Computed values

Formula	Symmetry	System	Functional	Remark	Result
diamond cubic silicon	Fd-3m	Sb_{Si}–As_{Si} complex, μ_tot(q = +1) = 1 μB, μ_tot(q = 0) = 0 μB	HSE	it has rearranged away from the named sites; the pair isn't bound at some charges; from an extrapolated curve; such values missed their lab check	lattice relaxation energy in charge state 0, starting from the relaxed structure of charge state +1 0.31 eV
α-aluminum oxide	R-3c	Ta_{i} center, μ_tot(q = +2) = 1 μB, μ_tot(q = +1) = 2 μB	HSE	one charge is never the lowest (negative U); such values missed their lab check	lattice relaxation energy in charge state +2, starting from the relaxed structure of charge state +1 1.10 eV; Huang–Rhys S of the final charge state +2 after a vertical transition at the geometry of charge state +1 12; effective phonon frequency ħΩ for charge state +2 in the +2/+1 configuration coordinate diagram 82 meV; lattice relaxation energy in charge state +1, starting from the relaxed structure of charge state +2 1.10 eV; Huang–Rhys S of the final charge state +1 after a vertical transition at the geometry of charge state +2 12; effective phonon frequency ħΩ for charge state +1 in the +2/+1 configuration coordinate diagram 82 meV
monoclinic hafnia	P21/c	F_{O}–Ba_{Hf} complex, O site with 3 Hf ligands, mean bond length 2.08 Å, net spin moment 1 μB when the charge is +2 and 0 μB when it is +1	DD-r2SCAN	from an extrapolated curve; such values missed their lab check	lattice relaxation energy in charge state +2, starting from the relaxed structure of charge state +1 1.23 eV; Huang–Rhys S of the final charge state +2 after a vertical transition at the geometry of charge state +1 42
4H-silicon carbide	-	complex formed by a Si-site vacancy and a vanadium-for-Si substitution, hk configuration on Si sites, total magnetic moment 2 μ_B for q = -1 and 1 μ_B for q = -2	r²SCAN	the spin is unsure; such values missed their lab check	lattice relaxation energy in charge state -1, starting from the relaxed structure of charge state -2 0.33 eV; Huang–Rhys S of the final charge state -1 after a vertical transition at the geometry of charge state -2 7.0; effective phonon frequency ħΩ for charge state -1 in the -1/-2 configuration coordinate diagram 38 meV; lattice relaxation energy in charge state -2, starting from the relaxed structure of charge state -1 0.33 eV; Huang–Rhys S of the final charge state -2 after a vertical transition at the geometry of charge state -1 6.8; effective phonon frequency ħΩ for charge state -2 in the -1/-2 configuration coordinate diagram 40 meV